Simulation summary

[PET-OMat-S (machine-learned potential)] Al4Se3 (aluminum selenide) (R-3m) (remark: doubtful: it includes the strain energy of another functional's geometry): E_f = -0.3 eV/atom